Computed values

Formula  System  Theory  Remark  Result
•Ga≡As3 defect near the HfO$_{2}$/GaAs(110) interface  1.0 Å into the GaAs from interface 2, the lower (110) face of GaAs against HfO2, total charge 0, reaction: Ga• + H2O → Ga-OH + H  RPBE  one path at one site in one model; the released atom ends up bonded, not free; the reactants have a lower arrangement; not checked against measurements  relative energy of the initial state (zero: separated neutral dangling bond and H$_{2}$O gas molecule) 0.83 eV
near-interface Ge dangling-bond defect backed by one Ge and two Si at SiO$_{2}$ on relaxed Si$_{0.5}$Ge$_{0.5}$(001)  0.5 Å into the Si0.5Ge0.5 from interface 2, total charge 0, reaction: Ge• + H2O → Ge-OH + H  HSE06 hybrid DFT  one path at one site in one model; the released atom ends up bonded, not free; not checked against measurements  relative energy of the initial state (zero: separated neutral dangling bond and H$_{2}$O gas molecule) 0.00 eV; transition-state energy, E$_{TS}$, with the bare neutral dangling bond and H$_{2}$O in the gas phase as the energy zero 1.27 eV; FS energy referenced to the separated reactants, neutral dangling bond and gas-phase H$_{2}$O 0.38 eV
a Ga dangling bond (backed by two Sb and one O) near the interface of Al2O3 on Ga-terminated GaSb(001)  0.2 Å into the GaSb from interface 1, the upper cation-terminated (001) face of GaSb against Al2O3, total charge 0, reaction: Ga• + H2O → Ga-OH + H  r2SCAN meta-GGA  one path at one site in one model; the released atom ends up bonded, not free; the reactants have a lower arrangement; not checked against measurements  relative energy of the initial state (zero: separated neutral dangling bond and H$_{2}$O gas molecule) 0.08 eV
dangling bond of Ge3≡Ge• type near the Ge(001)/SiO$_{2}$ interface  1.1 Å into the Ge from interface 2, total charge 0, reaction: Ge• + H2O → Ge-OH + H  RPBE  one path at one site in one model; the released atom ends up bonded, not free; not checked against measurements  relative energy of the initial state (zero: separated neutral dangling bond and H$_{2}$O gas molecule) -0.18 eV; FS energy referenced to the separated reactants, neutral dangling bond and gas-phase H$_{2}$O 1.22 eV
dangling bond of Ge3≡Ge• type near the Ge(001)/GeO$_{2}$ interface  1.5 Å into the Ge from interface 2, total charge 0, reaction: Ge• + H2O → Ge-OH + H  HISS  one path at one site in one model; not checked against measurements  relative energy of the initial state (zero: separated neutral dangling bond and H$_{2}$O gas molecule) 0.00 eV